Calculations on e + Ir(CO)(NO) → NO + Ir(CO)+ + 2e (dissociative ionization, gas phase) with PBE0-D3(BJ)//ωB97X-D3(BJ) (remark: not checked against measurements) yield a minimum energy thermochemically required for the reaction at 0 K of 11.15 eV.